Simulation summary

Calculations on neutral interstitial silver in Sr-Ag-Zn compound SrAg2Zn (space group No. 160) (32-atom cell, chemical potentials of the pure elements) with r2SCAN+D3(BJ) yield a defect formation energy of 0.10 eV. With r2SCAN+rVV10, we obtain for gold replacing ruthenium in W-Ru-Ni compound WRuNi2 (space group No. 119) (1-in-8 replacement) (remark: doubtful: it includes the strain energy of another functional's geometry) a substitution energy of 0.58 eV. With DFT (PBEsol), we obtain for VMnRuZn (space group F-43m) (remark: doubtful) a density of states within about 0.2 eV of the Fermi level of 0.777 states/eV per atom, a mean Fermi velocity of 2.090 10⁵ m/s, a spin polarisation near the Fermi level of -81.89 %, a shear modulus (Hill average) of 76.89 GPa, a Young's modulus (Hill average) of 204.9 GPa and an elastic constant C11 of 260.5 GPa. With r2SCAN+SOC, we obtain for the neutral indium vacancy (site 1 of 2) in In2AlBSb4 (space group No. 1) (32-atom cell, chemical potentials of the pure elements) (remark: doubtful: it includes the strain energy of another functional's geometry) a defect formation energy of 1.50 eV. Calculations on the (110) surface plane of thallium zirconium telluride Tl4ZrTe4 (space group No. 12) (8.1-Å-thick slab) with DFT (r2SCAN) yield an ionization potential of 4.72 eV. With DFT (PBEsol), we obtain for the (100) surface plane of strontium ruthenium silver phosphide SrRuAgP (space group No. 129) (4.0-Å-thick slab) a surface energy of 1.25 J/m². Calculations on an ultrathin sheet of HfSeH2 (space group No. 166) (1 ML) with HSE12s+SOC yield a calculated smallest direct gap of 1.701 eV and a hole mass (harmonic mean over directions) of 0.424 m_e. Calculations on gallium replacing tin (4-fold site) in Pt-Ag-Sn compound Pt2AgSn4 (space group No. 166) (1-in-16 replacement) with hybrid DFT (HSE06) yield a substitution energy of -0.25 eV. With TM, we obtain for a neutral aluminum antisite on the yttrium site in yttrium orthoaluminate (space group No. 167) (40-atom cell, chemical potentials of the pure elements) (remark: doubtful: it includes the strain energy of another functional's geometry) a defect formation energy of 3.61 eV. With MACE-MPA-0 (machine-learned potential), we obtain for SrCa3Pd4 (space group P4/mmm) a bulk modulus of 53 GPa. With DFT (r2SCAN), we obtain for Pb substituting for Nb in NbPdSi (space group Pnma) (25% Pb) a density of states within about 0.4 eV of the Fermi level of 0.509 states/eV per atom. Calculations on mercury replacing aluminum (site 3 of 4) in Ga4Al4N7As (space group No. 8) (Hg doping level: 25%) with DFT (LDA) (remark: doubtful: the k-mesh, or the interpolation on it, may be too coarse) yield a density of states within about 0.4 eV of the Fermi level of 0.170 states/eV per atom. Calculations on the neutral germanium vacancy (site 5 of 7) in tin germanide SnGe7 (space group No. 44) (32-atom supercell) with hybrid DFT (HSE06) yield a density of states within about 0.4 eV of the Fermi level of 0.139 states/eV per atom. With r2SCAN+rVV10, we obtain for the Hf-Mn-Pd compound HfMnPd6 (space group No. 123) a density of states within about 0.4 eV of the Fermi level of 0.635 states/eV per atom, a spin polarisation near the Fermi level of 0.67 % and a largest spin moment on one atom of 4.310 μB. Calculations on the (11-20) surface plane of MgPb2SSe2 (space group No. 156) (6.1-Å-thick slab) with DFT (PBEsol) yield an electron affinity of 3.93 eV. With DFT (r2SCAN), we obtain for the Zr-Zn-In compound Zr4Zn2In5 (space group No. 10) a bulk modulus of 98 GPa. Calculations on a neutral strontium antisite on the bismuth site in strontium bismuth selenide Sr3Bi2Se6 (space group No. 166) (33-atom cell, chemical potentials of the pure elements) with r2SCAN+D3(BJ) yield a defect formation energy of -2.90 eV. Calculations on platinum replacing iridium in Ru-Ir-Co compound Ru3Ir2Co (space group No. 164) (Pt doping level: 5.56%) with DFT (PBEsol) yield a density of states within about 0.4 eV of the Fermi level of 1.081 states/eV per atom, a spin polarisation near the Fermi level of -4.51 % and a largest spin moment on one atom of 1.279 μB. With DFT (PBEsol), we obtain for chlorine replacing selenium (4-fold site) in barium scandium copper selenide BaScCuSe3 (space group No. 63) (1-in-18 replacement) a substitution energy of 0.19 eV. With HSEsol+SOC, we obtain for the (100) surface plane of Au-Ag-In compound Au2AgIn (space group No. 119) (4.1-Å-thick slab) (remark: doubtful) a work function of 4.29 eV. Calculations on the Ag-Pd-Zn-Al compound Ag17PdZn2Al4 (space group No. 107) with hybrid DFT (HSE06) yield a density of states within about 0.4 eV of the Fermi level of 0.263 states/eV per atom. Calculations on the (110) surface plane of tantalum cobalt aluminum antimonide Ta2Co2AlSb (space group No. 122) (4.1-Å-thick slab) with DFT (PBEsol) yield a work function of 4.37 eV. Calculations on Ag substituting for Rh in RhP3 (space group Im-3) (1 in 8) with r2SCAN+rVV10 yield a density of states within about 0.4 eV of the Fermi level of 0.176 states/eV per atom. With DFT (PBEsol), we obtain for neutral interstitial hydrogen in yttrium tungsten oxide YWO4 (space group No. 15) (24-atom supercell) a density of states within about 0.4 eV of the Fermi level of 0.327 states/eV per atom. Calculations on neutral interstitial oxygen in hafnium cobalt arsenide HfCo6As4 (space group No. 187) (33-atom supercell) with hybrid DFT (HSE06) yield a density of states within about 0.4 eV of the Fermi level of 0.443 states/eV per atom. With DFT (PBEsol), we obtain for the (10-11) surface plane of zinc metagermanate ilmenite (12.4-Å-thick slab) a calculated smallest direct gap of 1.726 eV. With PBE0@PBE, we obtain for a neutral S vacancy (site 1 of 2) in Cd2SSe (space group P3m1) (32-atom cell) a calculated widest gap near the Fermi level of 2.269 eV and a calculated gap between filled and empty levels of 2.269 eV. With hybrid DFT (HSE06), we obtain for the Ag-Al compound AgAl (space group No. 147) a density of states within about 0.4 eV of the Fermi level of 0.169 states/eV per atom. With DFT (r2SCAN), we obtain for TiMo3W2PtAl (space group No. 6) a mean distance from Mo to its 14 nearest neighbours of 2.896 Å and a mean distance from W to its 14 nearest neighbours of 2.892 Å. With hybrid DFT (HSE06), we obtain for the barium manganese phosphide BaMnP (space group No. 129) a density of states within about 0.2 eV of the Fermi level of 0.410 states/eV per atom, a spin polarisation near the Fermi level of -30.18 % and a largest spin moment on one atom of 2.455 μB. Calculations on the (010) surface plane of scandium cobalt arsenide Sc2CoAs (space group No. 38) (10.7-Å-thick slab) with DFT (r2SCAN) yield a density of states within about 0.2 eV of the Fermi level of 0.476 states/eV per atom, a spin polarisation near the Fermi level of -39.53 % and a largest spin moment on one atom of 1.835 μB. Calculations on KRbCl4F2 (space group No. 123) with hybrid DFT (HSE06) (remark: doubtful) yield a hole mass (harmonic mean over directions) of 2.454 m_e.